First-principles data

1. SnPtS<sub>3</sub>Te (space group P3m1): LAK DOS within ~0.2 eV of E<sub>F</sub> 0.231 states/eV per atom